First-principles data

LAK on r²SCAN geometries run on amorphous In-Ga-Zn oxide (In:Ga:Zn = 3:2:1), O atom (bonded to 2 In and 1 Ga; 3.32 Å from the defect) at an O vacancy holding one H (charge -1; as H on metal; the missing O was bonded to 1 In, 1 Ga and 2 Zn; nearest metals Ga at 1.8 Å, Zn at 2.1 Å, In at 2.4 Å, Zn at 2.7 Å and Ga at 3.2 Å) (remark: such values missed their lab check; a learned potential made the glass; it may ionize in a larger cell; metals trap two of the electrons, and in HSE06 such forms are almost never as stable as charge +1) finished: nuclear quadrupole coupling constant C_Q of ¹⁷O = 3.71 MHz
GGA-PBEsol run on a single Cu adatom on two layers of pseudomorphic Cu on W(110) (remark: the same calculation in r2SCAN+rVV10 missed its lab check on metal adatoms; the adatom is partly embedded, or the surface buckles under it; the added element's arrangement is assumed) finished: atomic adsorption energy with respect to the isolated atom (negative means binding) = -3.870 eV
binary-encounter-Bethe (BEB) theory on G0W0 levels//ωB97X-D3(BJ) run on gaseous ScF, name: scandium monofluoride (remark: not checked against measurements; spin-contaminated) finished: maximum total ionisation cross section by electron impact = 5.99 Å², electron ionization (EI) cross-section peak energy = 70 eV
r²SCAN run on polar orthorhombic ZrO2 (space group Pca2_1) with 3.12% of the cations replaced by Al and 1.56% of the anions replaced by H, stress-free, one quasi-random Zr31AlO63H cell (remark: not checked against measurements) finished: Hill average of the bulk modulus, KH = 198 GPa, Hill average of the shear modulus, μH = 102 GPa
r²SCAN run on cubic Sc2O3, substitutional Al on the Sc site neighboring a H interstitial defect, charge +1, C1 symmetry, atom: the defect's Al, with 6 O as neighbours finished: ωE (stiffest axis, all other atoms clamped) = 412 cm⁻¹, second-highest vibrational wavenumber from the single-atom partial Hessian (all other atoms frozen) = 390 cm⁻¹, lowest principal Einstein frequency of the atom with the rest of the lattice held fixed = 342 cm⁻¹
PBEsol on HSE06 geometries run on monoclinic ZrO2 (#14), substitutional Ga on the Zr site neighboring an O-site vacancy, charge 0, spin 1/2, on the O site with 3 Zr at a mean 2.09 Å, about C1 symmetry, nucleus: Zr with 6 O at 2.04 to 2.28 Å, 3.48 Å from the atom with the most spin (remark: hardly checked against measurements for such a metal; this charge is never the stable one; the orbital term is left out, and may be large; the isotropic part lacks core polarization) finished: b(⁹¹Zr) (axial hf coupling, A∥ = a + 2b) = -9.25 MHz
LAK on r²SCAN geometries run on amorphous Ga-Zn oxide (Ga:Zn = 1:2), Ga atom (bonded to 4 O and 1 H; to 4 O without the defect; 1.79 Å from the defect) at interstitial H (charge -1; as H on metal; nearest metals Zn at 1.7 Å, Ga at 1.8 Å, Ga at 2.7 Å, Zn at 2.8 Å and Zn at 3.0 Å) (remark: such values missed their lab check; a learned potential made the glass; usually not the lowest form at this charge; includes a lasting rearrangement of the glass; the sign means little, as η is near 1) finished: gallium-71 quadrupolar coupling C_Q = 4.3 MHz
PBEsol at r²SCAN's lattice run on alpha-GaN, substitutional Al on the Ga site neighboring the N self-interstitial, charge 0, C1 symmetry, local vibrational mode: the 3rd highest of 6, in a phonon gap (remark: its lab check passed, but had no case like this) finished: harmonic wavenumber ν̃ = 453 cm⁻¹
HISS run on near-interfacial O_i defect in an a-Al2O3/a-InGaZnO4 stack, 5.0 Å into the amorphous Al2O3 from interface 2, bonded to 1 O at charge +2, bonded to 3 Al at charge -2 (remark: one site in one model; not converged with the cell's size; its depth differs with its charge; the same calculation in HSE06 missed its lab check) finished: effective correlation energy U_eff at charge state +1 = -0.09 eV, effective correlation energy U_eff at charge state 0 = 1.80 eV, effective correlation energy U_eff at charge state -1 = -0.78 eV
transition-state theory on r²SCAN+rVV10 run on single Al adatom at an A step (with a square microfacet) of Zn(0001) (remark: this method missed its lab check on barriers; the search for paths was incomplete; the adatom is metastable, as it's lower once it enters or rearranges the surface; a saddle lies slightly off the traced path; the prefactor is assumed, and may be tenfold off; only a scale, as the barrier is under 3 kT) finished: exchange rate per path for step descent at 25 °C = 3.5e+11 s⁻¹, exchange rate per path for step descent at 100 °C = 5.2e+11 s⁻¹, exchange rate per path for step descent at 250 °C = 8.2e+11 s⁻¹, exchange rate per path for step descent at 400 °C = 1.1e+12 s⁻¹
r²SCAN run on amorphous Ga2O3, O atom (bonded to 3 Ga; 3.22 Å from the defect) at an O vacancy holding one H (charge -1; as H on metal; the missing O was bonded to 3 Ga; nearest metals Ga at 1.7 Å, Ga at 1.7 Å, Ga at 2.0 Å, Ga at 3.3 Å and Ga at 3.3 Å) (remark: such values missed their lab check; a learned potential made the glass; metals trap two of the electrons) finished: nuclear quadrupole coupling constant C_Q of ¹⁷O = 4.02 MHz, asymmetry parameter of the nuclear quadrupole interaction = 0.67
LAK on r²SCAN geometries run on a-InGaZnO (In:Ga:Zn = 10:1:1), Zn atom (bonded to 5 O; 3.07 Å from the defect) at interstitial H (charge +1; as a hydroxyl; nearest metals In at 2.7 Å, In at 2.7 Å, In at 2.9 Å, Zn at 3.1 Å and In at 3.1 Å) (remark: such values missed their lab check; a learned potential made the glass) finished: ⁶⁷Zn quadrupole coupling C_Q (eQV_zz/h) = -29.3 MHz
HSE run on zircon-type ZrSiO4, substitutional P on the Si site, charge -2, spin 1/2, about C1 symmetry, nucleus: Si with 4 O at 1.66 to 1.74 Å and 1 P at 2.45 Å, 2.45 Å from the atom with the most spin (remark: this charge is never the stable one; the isotropic part lacks core polarization) finished: ²⁹Si A-tensor principal component of least magnitude = -35.4 MHz, ²⁹Si hyperfine parameter A2 (principal values ordered by magnitude) = -35.5 MHz, ²⁹Si HF tensor principal value Aii (largest in magnitude) = -49.2 MHz
r²SCAN run on V at the Σ19 (116)[1-10] symmetric tilt grain boundary in bcc Mo, substituting on the most compressed Mo site, one solute atom per 0.61 nm² (remark: this method missed its lab check) finished: segregation energy ΔE_seg from a bulk Mo substitutional site (negative if bound) = -0.30 eV
PBE0-D3(BJ)//ωB97X-D3(BJ) run on the gas-phase oxidative addition Ir(acac)(cod) + SiH2Cl2 → Ir(SiH2Cl)(acac)(cod)Cl, acac: acetylacetonate, cod: 1,5-cyclooctadiene (remark: the same calculation in ωB97M-V missed its lab check on activation energies) finished: enthalpic barrier at 298 K from infinitely separated reactants along the singlet reaction path = 30.8 kJ/mol
BEEF-vdW on rescaled rev-vdW-DF2 geometries run on Rh-doped stepped Ir(211) (one dopant atom on the Ir site 4.6 Å below the surface) (remark: the same calculation in rev-vdW-DF2 missed its lab check on pure metals) finished: formation energy of substitutional Rh on the Ir site (referenced to the elemental solids) = -0.06 eV
LAK on r²SCAN geometries run on a-InGaZnO (In:Ga:Zn = 2:3:1), O atom (bonded to 2 In and 2 Ga; 3.59 Å from the defect) at interstitial H (charge -1; as a hydroxyl; nearest metals Ga at 2.4 Å, Zn at 2.6 Å, In at 2.8 Å, Ga at 3.0 Å and Ga at 3.1 Å) (remark: such values missed their lab check; a learned potential made the glass; metals trap two of the electrons, and in HSE06 such forms are almost never as stable as charge +1; includes a lasting rearrangement of the glass) finished: nuclear quadrupole coupling constant C_Q of ¹⁷O = 3.45 MHz
ωB97M(2) with measured sublimation enthalpies run on reaction Cu(hfac)(vtms)(g) + 18/5 H2O(g) → Cu(s) + vtms(g) + 14/5 CO2(g) + 11/10 C2H2(g) + 6 HF(g), hfac: hexafluoroacetylacetonate, vtms: vinyltrimethylsilane, SiC5H12 (remark: the same calculation in ωB97M-V missed its lab check) finished: ΔH(298 K) of reaction = 0.34 eV
ωB97X-D3(BJ) run on the reactant complex of the gas-phase abstraction Hf(N(CH3)2)3Cp + CH3 → Hf(CH3NCH2)(N(CH3)2)2Cp + CH4, doublet finished: C–H separation for the bond that undergoes scission in the reaction = 1.11 Å, C-H Mayer bond order (bond broken by the reaction) = 0.95, r_C–H (bond formed during the reaction) = 3.07 Å, MBO(C–H) for the bond formed during the reaction = 0.00
PBEsol ΔSCF on r²SCAN+rVV10 geometries run on (0001) face of wurtzite-structure ZnO after hydroxylation, carrying 5.6 OH bridges per nm², O atom (in C2H7O3Sn; bonded to C and Sn, and to Zn of the surface) of the adsorbed product of the step O-Sn(OMe)3* + H2O → O-Sn(OH)(OMe)2* + MeOH (earlier: Sn(OMe)4 monomer binds at O-H and loses OMe as MeOH), coverage 0.92 per nm² (remark: its lab check passed, but had no case like this; the slab has an unscreened polarization field; the slab's own field lowers the top's lines by roughly 0.2 eV against the substrate's; the product may have lower forms) finished: O 1s binding energy (referenced to the vacuum level of the adsorbate-free surface, calibrated to one measured line) = 534.96 eV, O 1s core-level shift with respect to the substrate line = 1.44 eV
TASK on r²SCAN+rVV10 geometries run on 2H-MoTe2 (P63/mmc) with Re on 12.5% of the Mo sites (1.6×10²¹ cm⁻³), bulk layered crystal, periodic array of neutral dopants, at the undoped r2SCAN+rVV10 lattice, site symmetry mm2, no spin-orbit coupling (remark: not checked against measurements; another form is close in energy, and other methods may prefer it; the conduction band edge is ill-defined) finished: doping-induced shift of the lowest sublevel of the split Ec (minority spin, ↓) = -0.196 eV, minority-spin spectral weight of the lowest CBM sublevel = 23 %, minority-spin CB edge shift (doped − undoped), second-lowest split level = 0.004 eV, minority-spin spectral weight of the second-lowest CBM sublevel = 63 %
r²SCAN+rVV10 run on amorphous Zn2SiO4, reaction Zn-O + NH3 → Zn-NH2 + H-O of one molecule with one Zn-O bond, at one 2.01 Å bond picked for a low transition state and for a low product, with the attacked Zn bonded to 4 O, and the leaving O to 1 Si and 2 Zn at angles of 94° and 143° to the bond, in the product (remark: a learned potential made the glass; other bonds change too) finished: internuclear distance r between the attacked zinc and the leaving oxygen = 2.98 Å, distance between the attacked Zn and the N of the molecule = 1.90 Å, interatomic distance between the reacting molecule's N and the migrating H = 3.40 Å, interatomic distance between the departing O and the migrating H = 0.99 Å
r²SCAN run on AuAl2 intermetallic (#225), Ar hopping between interstitial positions, on the way Ar takes a site of Al and pushes that atom out, at the highest saddle for diffusion in three dimensions, Ar next to 2 Au and 4 Al, host Al displaced off the lattice sites finished: closest Ar-Au contact = 2.62 Å, closest Ar-Al contact = 2.99 Å, d(Ar–V_Al) with the vacancy at the nearest ideal Al site = 1.50 Å, jump length λ of the argon atom = 2.54 Å
r²SCAN+rVV10 run on amorphous HfOF2, ligand transfer F* + SiHCl(CH3)2 → Cl* + SiHF(CH3)2, which hands Cl to a top Hf atom (originally bonded to 6 F), 1.39 nm² cell (remark: not checked against measurements; one site of one small amorphous model) finished: reactant adsorption energy before reaction (negative means binding) = -1.00 eV, E_rxn, isolated reactants to isolated products = -0.13 eV, reaction energy to the adsorbed products, referenced to the separated reactants, excluding desorption = -0.82 eV, E_des of the gaseous product = 0.69 eV
binary-encounter-Bethe (BEB) theory on G0W0 levels//ωB97X-D3(BJ) run on gaseous MoF4Cl2, name: dichlorotetrafluoromolybdenum (remark: not checked against measurements) finished: maximum total ionisation cross section by electron impact = 15.0 Å², electron ionization (EI) cross-section peak energy = 93 eV
HSE run on monoclinic HfO2 (P21/c), Al on Hf's site next to Zr on Hf's site, charge 0, spin 1/2, about C1 symmetry, nucleus: Hf with 7 O at 2.02 to 2.29 Å, 2.29 Å from the atom with the most spin (remark: a lower, rearranged state exists; the isotropic part lacks core polarization) finished: principal component of A(¹⁷⁷Hf) with the smallest absolute value = -14.1 MHz, hafnium-177 hyperfine interaction tensor eigenvalue with the middle absolute value = -14.7 MHz, ¹⁷⁷Hf HFC principal value Aii (greatest in magnitude) = -16.8 MHz
rev-vdW-DF2//r²SCAN+rVV10 run on otherwise Cl-covered Ge(001)-2×1, reaction GeCl4(g) → GeCl3* + Cl* (dissociative adsorption) at the two atoms of one dimer (bare Ge and bare Ge), 2.56 nm² cell (remark: not checked against measurements) finished: reactant adsorption energy (negative if bound) = -0.61 eV, E(product) − E(separated reactants) = -1.48 eV
ωB97M-V/SMD//B3LYP-D4 run on fifth transition state in the aqueous cleavage of the Ge-N bond of GeF3-NHGe(OH)3 (a cluster model of the oxidised surface of a nitride of Ge) by H2O2 (keeping its O-O bond), 3 further explicit waters, etchant at 1 mol/L, associative path; at this point: H transfer finished: Ge-N Wiberg bond order (bond to the leaving group) = 0.48, partial charge on the central Ge from IAO population analysis = 1.78 e, intrinsic atomic orbital (IAO) charge of the departing nitrogen = -0.88 e
r²SCAN+rVV10 run on free-standing Hf0.5Zr0.5O2 slab (parent phase: tetragonal P42/nmc, orientation: (001), cation layers: 6), indexed on a 3.6 × 3.6 × 5.2 Å cell, Hf and Zr in alternate planes, at -1.5% biaxial strain, bare (remark: not checked against measurements; it may have no barrier to the lower form; only metastable) finished: surface energy per unit area (mean of both faces, relative to the equally strained crystal) = 1.7 J m-2, total energy referenced to the zero-strain bulk monoclinic phase (space group P21/c) = 557.5 meV per cation, E − E_min (E_min: lowest energy found for this film) = 11 meV per cation, absolute electrostatic potential energy difference between the vacuum regions on either side of the slab = 0.00 eV
BEEF-vdW on rev-vdW-DF2 geometries run on bare WC(0001), ending in W, ordered monolayer of the phosphonic acid C4H11O3P (R-PO(OH)2 → RPO3H* + ½ H2, R = butyl), 4.55 molecules per nm², 1 per cell (remark: this kind of calculation missed its lab check; such changes were mostly too negative) finished: overlayer-induced change in work function ΔW = -2.81 eV
optB88-vdW//rev-vdW-DF2 run on SiH2CH3 on Si-terminated tetragonal WSi2(112) with 4.8 CH3 nm⁻² preadsorbed, 1.24 nm² cell (remark: the same calculation in rev-vdW-DF2 missed its lab check on clean surfaces; the surface itself rearranges; an adsorbed state may be short-lived) finished: change in adsorption energy relative to the clean surface (positive = weaker binding) = 0.75 eV
G0W0@ωB97X-D3(BJ)//ωB97X-D3(BJ) run on gaseous Se(NEtMe)(OH), name: (ethylmethylamido)(hydroxo)selenium (remark: not checked against measurements) finished: binding energy of the occupied level numbered 15 from the HOMO, degenerate sets counted once = 21.4 eV, binding energy of the occupied level numbered 16 from the HOMO, degenerate sets counted once = 22.8 eV, binding energy of the occupied level numbered 17 from the HOMO, degenerate sets counted once = 24.2 eV, binding energy of the occupied level numbered 18 from the HOMO, degenerate sets counted once = 28.4 eV, binding energy of the occupied level numbered 19 from the HOMO, degenerate sets counted once = 30.9 eV